Task: estimate the r²SCAN result for the Ni 2p core level of La2Ni3Si2 (P21/c) (reference: NiAl, in space group 221).
Answer: binding energy relative to the Fermi level 852.67 eV, XPS chemical shift -0.13 eV, initial-state shift -0.07 eV and final-state contribution to the core-level shift -0.06 eV

Task: estimate the r²SCAN result for the XPS Sn 3d signal of SnTi2 (P63/mmc) (reference: white tin, in space group 141).
Answer: binding energy relative to the Fermi level 484.80 eV, XPS chemical shift -0.10 eV, initial-state shift -0.37 eV and final-state contribution to the core-level shift 0.27 eV